First-principles data

According to AM05, LiSrTiH6 (F-43m) (-1% uniaxial strain along [111]) has a theoretical band gap of 0.00 eV.
At the MACE-MPA-0 (machine-learned potential) level, CdSiCTe (P3m1, #156) (remark: without LO-TO splitting) shows an ω$_{max}$(Γ) of 650 cm^-1.
According to HSE06@PBE, B$_{2}$NP (P$\bar{6}$m2, #187) (at a pressure of 2 GPa) has a theoretical band gap of 0.74 eV.
According to DFT (PBE), MnCo$_{4}$Ni$_{11}$Al$_{4}$ (P4/mmm, #123) has a unit-cell edge length a of 3.530 Å and a lattice constant c of 18.10 Å.